Computed values

formula & symmetry & case & functional & remark & net spin moment [μ_B/atom] \\
\hline
(100)-oriented KMnSb surface & P4/nmm & 9.1 Å slab & DFT-r2SCAN & not the ground state & 1.6 \\